Calculations on trigonal lithium hexafluorostannate (P321) with HSE06 yield a calculated band gap of 8.00 eV.

Calculations on a nanosheet of trigonal V2CS2 (P-3m1) (1-layer) with HSE06+D3(BJ) yield a calculated band gap of 0.00 eV.

Calculations on Nb2Co3Sn (P63/mmc) with r²SCAN yield a calculated band gap of 0.00 eV.

Calculations on the (010) surface plane of orthorhombic Ta5Rh (Cmmm) (20.3 Å thin film) with HSE06 yield a calculated band gap of 0.00 eV.

With PBEsol, we obtain for MnFeCo2As2 (Pmc21) a calculated band gap of 0.00 eV.

Calculations on the (001) surface plane of orthorhombic Au8AgIn2 (Immm) (17.7 Å thin film) with optPBE-vdW yield a calculated band gap of 0.00 eV.

Calculations on tetragonal yttrium fluoroselenide (P4/nmm) with PBEsol yield a calculated band gap of 0.82 eV.

Calculations on triclinic HfNbTi2C4 (P-1) with HSE06 yield a calculated band gap of 0.00 eV.

With r2SCAN+D3(BJ)-ATM, we obtain for Sc3Ir2Zn (P4/mmm) a calculated band gap of 0.00 eV.

Calculations on orthorhombic Rh2B (Pnma) with HISS+SOC yield a calculated band gap of 0.00 eV.

With r2SCAN+D3(BJ), we obtain for monoclinic In2Ga2TeS5 (Cm) a calculated band gap of 1.44 eV.

Calculations on ZrTi3V8N4 (I4mm) with PBEsol yield a calculated band gap of 0.00 eV.

With PBEsol, we obtain for the (010) surface plane of orthorhombic gallium niobate (Pnc2) (9.3 Å thin film) a calculated band gap of 3.09 eV.

With r²SCAN, we obtain for the (101) surface plane of tetragonal SrRhGa (P4/nmm) (15.0 Å thin film) a calculated band gap of 0.00 eV.

With r2SCAN+D3(BJ)+SOC, we obtain for tetragonal MoPt5Cu4 (P4/mmm) a calculated band gap of 0.00 eV.

With HSE06, we obtain for a film with its surfaces parallel to the (010) planes of Sc6Zn5Sn (~7 Å thick ({110} of the parent cubic lattice)) a calculated band gap of 0.00 eV.

With r2SCAN+D3(BJ), we obtain for VTeI (P21/m) a calculated band gap of 0.56 eV.

With r²SCAN, we obtain for tetragonal Cs2SrCdAs2 (P-4m2) a calculated band gap of 0.98 eV.

With PBEsol, we obtain for the (11-20) surface plane of rhombohedral Ba5Sr2 (R-3m) (10.2 Å thin film) a calculated band gap of 0.00 eV.

With optB88-vdW, we obtain for the (001) surface plane of monoclinic Ti2NbPd8 (C2/m) (12.0 Å thin film) a calculated band gap of 0.00 eV.

Calculations on the (11-20) surface plane of trigonal LaMnSbO6 (P312) (5.1 Å thin film) with vdW-DF-cx yield a calculated band gap of 0.93 eV.

With r²SCAN, we obtain for the (100) surface plane of orthorhombic MnCr2TeO8 (Cmmm) (9.5 Å thin film) (remark: not the ground state) a calculated band gap of 0.00 eV.

Calculations on the (100) surface plane of tetragonal Y4BiTe3 (I4/mmm) (15.3 Å thin film) with HSE12s yield a calculated band gap of 0.00 eV.

Calculations on monoclinic Zr4AsSe3S2 (C2/m) with HSE12s yield a calculated band gap of 0.00 eV.

With r2SCAN+rVV10, we obtain for tetragonal CaPd4In2 (P42/mnm) a calculated band gap of 0.00 eV.

Calculations on monoclinic Cd2Mg3ZnS6 (Pm) with B3PW91 yield a calculated band gap of 3.50 eV.

With PBEsol+DMFT, we obtain for BaPdCuSb2 (P4/nmm) a calculated band gap of 0.00 eV.

With HSE06, we obtain for trigonal SrRuTeO6 (P312) a calculated band gap of 1.90 eV.

Calculations on triclinic SnGe3O4 (P1) with HSE06 yield a calculated band gap of 2.49 eV.

With HISS+SOC, we obtain for trigonal Y2Pt4InGa (P-3m1) a calculated band gap of 0.00 eV.

Calculations on rhombohedral Be3ZnTe3S (R3m) with LDA yield a calculated band gap of 1.67 eV.

Calculations on the (010) surface plane of orthorhombic Pd4Ni2Ge2Si (Amm2) (16.3 Å thin film) with HISS yield a calculated band gap of 0.00 eV.